Computed values

Crystal, Symmetry, Method, Result
C-type Tm2O3, -, r2SCAN meta-GGA, mean Bader effective charge Q_B of Tm 2.17 e; mean Bader effective charge Q_B of O -1.45 e
YSbS3, "P2_1/m, #11", r2SCAN+rVV10, mean Bader effective charge Q_B of Y 2.03 e; mean Bader effective charge Q_B of Sb 1.26 e; mean Bader effective charge Q_B of S -1.10 e
Pr2Pt2In, "P4/mbm, #127", r2SCAN meta-GGA, mean Bader effective charge Q_B of Pr 1.57 e; mean Bader effective charge Q_B of Pt -1.46 e; mean Bader effective charge Q_B of In -0.22 e
Al5O3N3, "Pmm2, #25", r2SCAN meta-GGA, mean Bader effective charge Q_B of Al 2.51 e; mean Bader effective charge Q_B of O -1.72 e; mean Bader effective charge Q_B of N -2.47 e
orthorhombic LaScO3, Pnma, r2SCAN meta-GGA, mean Bader effective charge Q_B of La 2.13 e; mean Bader effective charge Q_B of Sc 2.07 e; mean Bader effective charge Q_B of O -1.40 e
SrScIn, "P6_3/mmc, #194", r2SCAN meta-GGA, mean Bader effective charge Q_B of Sr 1.21 e; mean Bader effective charge Q_B of Sc 1.18 e; mean Bader effective charge Q_B of In -2.39 e
ScP5, "P2_1/m, #11", r2SCAN meta-GGA, mean Bader effective charge Q_B of Sc 1.73 e; mean Bader effective charge Q_B of P -0.35 e
Y2MgIn, P4/mmm, r2SCAN meta-GGA, mean Bader effective charge Q_B of Y 1.25 e; mean Bader effective charge Q_B of Mg -0.67 e; mean Bader effective charge Q_B of In -1.83 e
Hf3TiRh4, P4/mmm, r2SCAN meta-GGA, mean Bader effective charge Q_B of Hf 1.59 e; mean Bader effective charge Q_B of Ti 1.47 e; mean Bader effective charge Q_B of Rh -1.56 e
Mg6ZnGa, "Amm2, #38", r2SCAN meta-GGA, mean Bader effective charge Q_B of Mg 1.23 e; mean Bader effective charge Q_B of Zn -2.35 e; mean Bader effective charge Q_B of Ga -2.49 e
Ba2RhAg, Amm2, r2SCAN meta-GGA, mean Bader effective charge Q_B of Ba 1.10 e; mean Bader effective charge Q_B of Rh -1.32 e; mean Bader effective charge Q_B of Ag -0.87 e
V2Te9, C2/c, r2SCAN+rVV10, mean Bader effective charge Q_B of V 1.15 e; mean Bader effective charge Q_B of Te -0.26 e